Computed values

HSE06-D3(BJ)//r2SCAN+rVV10 predicts that the reaction C6H15Si* + H2O → C6H16OSi + H* at a full inhibitor layer of butyl(dimethylamino)dimethylsilane (bound by SiMe2(nBu)(NMe2) + H* → SiC6H15* + C2H7N; 2.5 per nm²) on amorphous HfO2 with 6.7 OH per nm² (1.19 nm² cell) (remark: r2SCAN+rVV10 missed its lab check on layers' densities and losses; one patch of a glass that a learned potential made) has a ΔE_rxn (separated reactants → adsorbed products) of -0.02 eV.
transition-state theory on optB88-vdW//r2SCAN+rVV10 predicts that the reaction TiCl4 → TiCl4* (between the inhibitors) at a full inhibitor layer of bis(dimethylamino)dimethylsilane (bound by SiMe2(NMe2)2 → SiC6H17N2* + ½ H2; 1.9 per nm²) on bare Ru(0001) (1.57 nm² cell, gas at 10 Pa) (remark: not checked against measurements; from a constrained structure, not a true saddle; the adsorbed precursor is ionized, so this holds only at about one per cell; the inhibitors move aside, over an unknown barrier; the top may be a constrained point on the way into the layer; with estimated vibrations) has an Arrhenius parameter Ea for the rate constant from the adsorbed state at 250 °C of 0.36 eV and a log10 of the forward rate constant from the adsorbed state (s⁻¹) at 250 °C of 8.6.
r2SCAN+rVV10 predicts that tricarbonyl(trimethylenemethane)ruthenium adsorbed on a full inhibitor layer of butanoic acid (bound by nPrCOOH → C4H7O2* + ½ H2; 5.6 per nm²), less one molecule per cell, on clean TiN (100) facet (1.78 nm² cell) (remark: not checked against measurements; its electronic state is in doubt) has an adsorption energy of the intact molecule, negative when bound of -0.39 eV.
optB88-vdW//r2SCAN+rVV10 predicts that the reaction HfCp(NMe2)3 → Hf(NMe2)3* + C5H5* (HfCp(NMe2)3 = (cyclopentadienyl)tris(dimethylamido)hafnium) on bare Cu(100) (1.01 nm² cell) (remark: r2SCAN+rVV10 missed its lab check on barriers; a higher saddle may lie on the way; crowded by its periodic images; the adsorbed molecule has a nearly broken bond) has an Ea from the adsorbed state of 0.77 eV.
HSE06-D3(BJ)//r2SCAN+rVV10 predicts that H2 adsorbed on methylated amorphous SiO2 (a model of SiOCH), with 2.8 Si-CH3 and 1.4 OH per nm², carrying the product of Mo(CO)6 → Mo(CO)5* + CO (1.45 nm² cell) (remark: not checked against measurements; one patch of a glass that a learned potential made; the slab may have a lower form) has an adsorption energy of the intact molecule, negative when bound of -0.12 eV.
r2SCAN+rVV10 gives HfCl4 adsorbed on a full inhibitor layer of benzoic acid (bound by PhCOOH → C7H5O2* + ½ H2; 2.0 per nm²), less one molecule per cell, on clean (110) surface of tungsten (1.48 nm² cell) a closest approach of the molecule's Cl to any surface W atom of 2.56 Å, a closest approach of the molecule's Hf to any surface W atom of 2.54 Å, a Hf height of the precursor above the pristine layer's top heavy atom of 0.1 Å and an adsorbate net charge from Bader analysis of -0.84 e.
rev-vdW-DF2//r2SCAN+rVV10 predicts that H2 adsorbed on a full inhibitor layer of acetic acid (bound by AcOH + OH* → C2H3O2* + H2O; 3.8 per nm²) on disordered RuO2 layer on Ru(0001), with 3.8 OH per nm² (a model of ruthenium's native oxide) (1.57 nm² cell) (remark: r2SCAN+rVV10 missed its lab check on layers' densities and losses; its electronic state is in doubt; one patch of a glass that a learned potential made) has an adsorption energy of the intact molecule, negative when bound of -0.13 eV.
transition-state theory on optB88-vdW//r2SCAN+rVV10 gives the reaction N-H* + MoCp2H2 → N-MoH2(C5H5)* + CpH (MoCp2H2 = bis(cyclopentadienyl)dihydridomolybdenum) at a full inhibitor layer of acetic acid (bound by AcOH + NH2* → C2H3O2* + NH3; 4.3 per nm²), less one molecule per cell, on amorphous Si3N4, surface groups: 4.3 NH2/nm² + 4.3 NH/nm² (1.16 nm² cell, gas at 10 Pa) (remark: not checked against measurements; its edge-sharing tetrahedra may be unusually reactive; one patch of a glass that a learned potential made; the slab has a lower form; with estimated vibrations) a log10 of the forward rate constant from the adsorbed state (s⁻¹) at 250 °C of -20.6.
transition-state theory on ωB97M-V//r2SCAN+rVV10 predicts that the reaction O-H* + Ru(EtCp)(NC4H4) → O-Ru(NC4H4)* + EtCpH (Ru(EtCp)(NC4H4) = (ethylcyclopentadienyl)(pyrrolyl)ruthenium) on amorphous Al2O3 with 7.2 OH/nm² (1.11 nm² cell, gas at 10 Pa) (remark: r2SCAN+rVV10 missed its lab check on sticking probabilities; a lower path may exist; an upper limit; one patch of a glass that a learned potential made; the slab has a lower form) has a log10 of the net rate per site in s⁻¹ at 150 °C, ignoring competing reactions of -22.3, a log10 of the net rate per site in s⁻¹ at 250 °C, ignoring competing reactions of -15.1 and a log10 of the net rate per site in s⁻¹ at 450 °C, ignoring competing reactions of -8.9.
transition-state theory on optB88-vdW//r2SCAN+rVV10 gives the reaction [C4H9S]* + Ru(EtCp)2 → EtCp* + [C4H9S]Ru(EtCp) (Ru(EtCp)2 = bis(ethylcyclopentadienyl)ruthenium) at a full inhibitor layer of butanethiol (bound by BuSH → C4H9S* + ½ H2; 5.0 per nm²) on (2×1) oxygen-covered Mo(110) surface (½ ML in threefold sites) (1.82 nm² cell, gas at 10 Pa) (remark: not checked against measurements; a product has no bond to the surface, and might desorb; no saddle was found; the products lie above the transition state; with estimated vibrations) a log10 of the net rate per site in s⁻¹ at 150 °C, ignoring competing reactions of -34.1, a log10 of the net rate per site in s⁻¹ at 250 °C, ignoring competing reactions of -26.7 and a log10 of the net rate per site in s⁻¹ at 350 °C, ignoring competing reactions of -21.8.
transition-state theory on HSE06-D3(BJ)//r2SCAN+rVV10 gives the reaction Ru(EtCp)* + H2 → RuH* + EtCpH on Si(100)-(2×1), with one H on each dimer atom, carrying the product of Si-H* + Ru(EtCp)(dmpd) → Si-Ru(EtCp)* + Hdmpd (1.18 nm² cell, gas at 10 Pa) (remark: not checked against measurements; other bonds change too; the reference surface relaxed to a lower form) a −kB d ln k_des/d(1/T) of the gaseous product at 250 °C of 2.20 eV and a log10 of the desorption rate constant of the gaseous product in s⁻¹ at 250 °C of -2.3.